Calculated properties

r2SCAN ΔSCF on r2SCAN+rVV10 geometries run on bare TiN(100), surface Ti atom (bonded to 5 N, and to O of the adsorbate; 0.3 Å above the adsorbate-free surface's top heavy atom; one of 4 alike) beside intact adsorbed RuO4, coverage 0.86 per nm² (remark: its lab check passed, but had no case like this; partly dissociated, with a bond stretched by over 18%; its calibration, in a metal, may not carry over) finished: core-level Ti 2p3/2 binding energy (from the Fermi level, calibrated to one measured line) = 455.26 eV
PBEsol ΔSCF on r2SCAN+rVV10 geometries run on clean C54 TiSi2(001) surface, surface Ti atom (bonded to 6 Si, and to 2 F of the adsorbate; level with the adsorbate-free surface's top heavy atom) beside intact adsorbed MoF6, surface coverage 0.64 nm⁻² (remark: its lab check passed, but had no case like this; the thin slab distorts; the surface is metastable, as it has a lower form; partly dissociated, with a bond stretched by over 18%; its calibration, in a metal, may not carry over; at best metastable, as a reacted form is lower; a bond of the surface opens) finished: core-level Ti 2p3/2 binding energy (from the Fermi level, calibrated to one measured line) = 454.32 eV